Calculated properties

compound; case; functional; remark; result
Ti2AlC(0001) [P63/mmc] on top of ZnGa2S4(100) [I-4]; -; r2SCAN+rVV10 with HSE06 band edges; this method failed a lab check: a barrier's change between two metals on one substrate; "electron barrier 1.84 eV; hole barrier 1.73 eV"
NbP(103) [I41md] on top of CdSe(10-10) [P63mc]; -; r2SCAN+rVV10 with HSE06 band edges; this method failed a lab check: a barrier's change between two metals on one substrate; "electron barrier 0.17 eV; hole barrier 1.28 eV"
V3Sn/diamond(111) interface; -; r2SCAN with HSE06 band edges; this method failed its lab check; "electron barrier 3.81 eV; hole barrier 1.48 eV"
TiGa3(112) [I4/mmm] on top of BiO2(100) [C2/c]; -; r2SCAN+rVV10 with HSE06 band edges; this method failed a lab check: a barrier's change between two metals on one substrate; "electron barrier 1.51 eV; hole barrier 0.80 eV"
ScSi/Si(111) interface, with interfacial C; -; r2SCAN with HSE06 band edges; this method failed its lab check; "electron barrier 0.40 eV; hole barrier 0.72 eV"
Ru2B3(10-12) [P63/mmc] on top of BaWO4(101) [I41/a]; -; r2SCAN+rVV10 with HSE06 band edges; this method failed a lab check: a barrier's change between two metals on one substrate; "electron barrier 2.21 eV; hole barrier 4.01 eV"
Pd-for-Ni substitution at the NiSi/Si interface, NiSi(010) ∥ Si(001); 1.69×10¹⁴ atoms/cm²; r2SCAN; "an idealized interface; this method failed its lab check"; "electron barrier 0.50 eV; hole barrier 0.28 eV"
Sn(100) on top of MgWO4(−111); -; r2SCAN+rVV10 with HSE06 band edges; -; electron barrier 0.47 eV
Pm-3m FeNi3(110) on R-3 CaMgC2O6(10-11); -; r2SCAN+rVV10 with HSE06 band edges; this method failed a lab check: a barrier's change between two metals on one substrate; "electron barrier 2.59 eV; hole barrier 4.61 eV"
TiTe2(0001) [P-3m1] on top of Te(10-10) [P3121]; -; r2SCAN+rVV10 with HSE06 band edges; this method failed a lab check: a barrier's change between two metals on one substrate; "electron barrier 0.54 eV; hole barrier -0.13 eV"
Ru on BAs(001); -; r2SCAN with HSE06 band edges; "this method failed a lab check: a barrier's change between two contacts on one III–V crystal; this method failed a lab check: a barrier's change between two nitrides or other such compounds on Si or Ge"; "electron barrier 1.28 eV; hole barrier 0.48 eV"
ZrZn/ZnO(10-10) interface; -; r2SCAN with HSE06 band edges; this method failed its lab check; "electron barrier -0.12 eV; hole barrier 2.62 eV"
SrGe/GaAs(110) interface; -; r2SCAN with HSE06 band edges; this method failed its lab check; "electron barrier 0.49 eV; hole barrier 0.74 eV"
CaSi/4H-SiC(0001) interface; -; r2SCAN with HSE06 band edges; this method failed its lab check; "electron barrier 0.73 eV; hole barrier 2.41 eV"
Os(0001) on CaO(001) (rock salt structure); -; r2SCAN+rVV10 with HSE06 band edges; -; electron barrier 2.77 eV
ScPd3/ZnS(110) interface; -; r2SCAN with HSE06 band edges; this method failed its lab check; "electron barrier 1.10 eV; hole barrier 2.25 eV"